Task: estimate the PET-OMat-S (machine-learned potential) result for Al7Ru in Fmmm.
Answer: volume 15.4 Å³ per atom

Q: What does vdW-DF-C09 give for Lu4N2SeTe2 in C2/m?
A: The hole mass (harmonic mean over directions) is 0.306 m_e.

Q: What does DFT-HSE06 give for CuPt2Zn in Cmmm?
A: The theoretical band gap is 0.00 eV.

Task: estimate the r2SCAN+D3(BJ)-ATM result for Ca2LiNRh in P4/mmm (keeping the Ca2RhAgN lattice).
Answer: theoretical band gap 0.00 eV

Task: estimate the DFT-r2SCAN result for Tl2SCl6 in Fm-3m.
Answer: volume 25.8 Å³ per atom

Task: estimate the DFT-HSE06 result for Cd5O6Sr in C2/m.
Answer: volume 13.6 Å³ per atom

Q: What does DFT-r2SCAN give for LaZnGa in Imm2?
A: The density of states within about 0.4 eV of the Fermi level is 0.513 states/eV per atom and the highest zone-centre vibration of the computed cell is 186.9 cm⁻¹.

Q: What does r2SCAN+D3(BJ)-ATM give for Ge2O7ScY in C2 (under biaxial strain of -2.4% in the (001) plane)?
A: The theoretical band gap is 4.94 eV.

Task: estimate the DFT-HSE06 result for Sn3Ge2C in I-4m2.
Answer: volume 23.9 Å³ per atom

Task: estimate the DFT-r2SCAN result for Ba2TiFeO6 in Fm-3m.
Answer: density of states within about 0.2 eV of the Fermi level 0.149 states/eV per atom, spin polarisation near the Fermi level 99.86 % and largest spin moment on one atom 3.465 μB

Task: estimate the DFT-PBEsol result for HgIn2Se2Te2 in C2.
Answer: elastic Debye temperature 157.8 K

Q: What does rVV10 give for Hf2Se3Te3Ti in P3m1 (1 GPa)?
A: The density of states within about 0.2 eV of the Fermi level is 0.310 states/eV per atom.